Simulation summary

| Crystal | Symmetry | Method | Volume [Å³/atom] |
|---|---|---|---|
| Be3P2 | R32, #155 | r2SCAN+rVV10 | 12.5 |
| BiCdO2Br | Pnma, #62 | HSE06+D3 | 20.9 |
| Ta6InSb | Pm-3, #200 | PBEsol | 18.1 |
| Sc2SiBSe | P63/mmc | r²SCAN | 15.8 |
| Sr3Sc2Si3O12 | Ia-3d, #230 | r2SCAN0 | 12.2 |
| V9CN8 | P-6m2 | r²SCAN | 8.6 |
| Ge3Te2Se | Cm, #8 | r2SCAN+rVV10 | 25.7 |
| LiAg3Sc4S8 | R-3m, #166 | r²SCAN | 19.1 |